Computed values

We ran CCSD(T)//ωB97X-D3(BJ) on the gas-phase dissociative ionization e⁻ + HfBr(NMe2) → HfBr + NMe2⁺ (rearranged) + 2 e⁻ (remark: not checked against measurements; the spin-orbit correction may lower a closed shell slightly too much) and found that its thermodynamic energy threshold E_thr at 0 K is 9.95 eV. We ran PBE0-D3(BJ)//ωB97X-D3(BJ) on the gas-phase ion-pair formation e⁻ + TaO(OH)(OtBu)2 → TaO(OtBu)2⁺ + OH⁻ + e⁻ (remark: not checked against measurements) and found that its thermodynamic energy threshold E_thr at 0 K is 10.67 eV. When the gas-phase dissociative electron attachment e⁻ + Ge(hmds)(OH) → Ge(OH)⁻ + hmds (hmds: bis(trimethylsilyl)amido) is calculated with r²SCAN-D4//ωB97X-D3(BJ) (remark: not checked against measurements), the thermodynamic energy threshold E_thr at 0 K is 2.98 eV. When the gas-phase dissociative electron attachment e⁻ + Zr(OMe)4(NCMe) → Zr(OMe)3(NCMe)⁻ + OCH3 (NCMe: acetonitrile) is calculated with ωB97M-V//ωB97X-D3(BJ) (remark: not checked against measurements), the thermodynamic energy threshold E_thr at 0 K is 2.64 eV. When the gas-phase dissociative ionization e⁻ + Mg(NHMe)(NEtMe) → Mg(NHMe) + NEtMe⁺ (rearranged) + 2 e⁻ is calculated with PBE0-D3(BJ)//ωB97X-D3(BJ) (remark: not checked against measurements), the thermodynamic energy threshold E_thr at 0 K is 8.01 eV. We ran CCSD(T)//ωB97X-D3(BJ) on TiF₃(OH₂)⁺ formation from gas-phase TiF₄(OH₂) (e⁻ + TiF₄(OH₂) → TiF₃(OH₂)⁺ + F + 2e⁻) (remark: not checked against measurements; some of this molecule's thresholds have a large triples correction) and found that its thermodynamic energy threshold E_thr at 0 K is 13.01 eV. We ran CCSD(T)//ωB97X-D3(BJ) on the gas-phase ion-pair formation e⁻ + SiMe3(nBu) → SiMe2(nBu)⁺ + CH3⁻ + e⁻ (remark: not checked against measurements) and found that its thermodynamic energy threshold E_thr at 0 K is 9.72 eV. When the gas-phase dissociative electron attachment e⁻ + Nb(NtBu)Br → NbBr⁻ + NtBu is calculated with CCSD(T)//ωB97X-D3(BJ) (remark: not checked against measurements; some of this molecule's thresholds have a large triples correction; a ground state's spin is unsure), the thermodynamic energy threshold E_thr at 0 K is 4.59 eV. We ran ωB97M-V//ωB97X-D3(BJ) on the gas-phase dissociative ionization e⁻ + MoCl5(thf) → MoCl4(thf) + Cl⁺ + 2 e⁻ (thf: tetrahydrofuran) (remark: not checked against measurements) and found that its thermodynamic energy threshold E_thr at 0 K is 14.59 eV. We ran CCSD(T)//ωB97X-D3(BJ) on the gas-phase ion-pair formation e⁻ + B(CH2SiMe3)Cl2 → BCl2⁻ + CH2SiMe3⁺ (rearranged) + e⁻ (remark: not checked against measurements) and found that its thermodynamic energy threshold E_thr at 0 K is 9.73 eV. We ran CCSD(T)//ωB97X-D3(BJ) on the gas-phase dissociative ionization e⁻ + Se(NEtMe)2 → Se(NEtMe)⁺ + NEtMe + 2 e⁻ (remark: not checked against measurements) and found that its thermodynamic energy threshold E_thr at 0 K is 9.34 eV. We ran CCSD(T)//ωB97X-D3(BJ) on the gas-phase ion-pair formation e⁻ + GeH(NMe2)2 → Ge(NMe2)2⁺ + H⁻ + e⁻ (remark: not checked against measurements) and found that its thermodynamic energy threshold E_thr at 0 K is 7.99 eV.